Computed values

an O vacancy near the interface of monoclinic HfO2(001) on amorphous SiO2, 0.5 Å into the monoclinic HfO2 from interface 2, at a site bonded to 2 Hf + 1 Si, Fermi level at the VBM of monoclinic HfO2, against O2 molecules; HSE (remark: one site in one model; includes a wider rearrangement of the stack; not checked against measurements); defect formation energy in charge state +2 -0.52 eV; defect formation energy in charge state +1 2.68 eV
interstitial H near the interface of amorphous HfO2 on amorphous InGaZn4O7, 5.8 Å into the amorphous InGaZn4O7 from interface 1, bonded to 1 O at charge +1, bonded to 1 In at charge -1, Fermi level at the VBM of amorphous InGaZn4O7, against H2 molecules; HSE (remark: one site in one model; not checked against measurements); defect formation energy in charge state +1 -2.58 eV; defect formation energy in charge state -1 3.78 eV
CH₃CH₂CH on (131)-oriented C54 TiSi₂ with a mixed Si/Ti terminating layer (crystal axes chosen so that a < b < c); RPBE//rev-vdW-DF2 (remark: the same calculation in rev-vdW-DF2 missed its lab check); formation energy relative to CH₄(g) and H₂(g) 2.42 eV
BBB on the (0001) surface of ruthenium; RPBE//rev-vdW-DF2 (remark: the same calculation in rev-vdW-DF2 missed its lab check); formation energy relative to BH₃(g) and H₂(g) -3.21 eV